DFT results

Compound & Space group & System & Theory & Remark & Displacement d$_{max}$ of the most displaced host atom [Å] \\
\hline
SnSi$_4$ & Imma, no. 74 & neutral Si interstitial, 50-atom host supercell & r²SCAN & - & 0.098 \\
NbIrCo4 & F-43m & neutral C interstitial, 24-atom cell & r²SCAN & - & 0.466 \\
GeSi$_7$ & P1, no. 1 & neutral Ge interstitial, 32-atom host supercell & GGA-PBEsol & - & 0.180 \\
Hf3W3C4Si2 & P3m1 & neutral Hf vacancy (site 3 of 3), 48-atom cell & r²SCAN & doubtful: the cells may differ in a second way, such as a distortion that only some of them made, so their differences needn't come from the stated change & 0.208 \\
Ca$_6$Al$_2$O & C2/m, no. 12 & neutral O interstitial, 36-atom host supercell & r²SCAN & - & 0.165 \\
In$_2$MnZr$_2$S$_6$ & C2/m, no. 12 & neutral Cu in an interstitial position, 33-atom host supercell & r²SCAN & not the ground state & 0.250 \\
HfPdZn$_4$ & P6/mmm, no. 191 & neutral N in an interstitial position, 36-atom host supercell & r²SCAN & - & 0.272 \\
Nb$_2$AlSb$_3$ & P$\bar{4}$m2, no. 115 & neutral He in an interstitial position, 24-atom host supercell & r²SCAN & - & 0.147 \\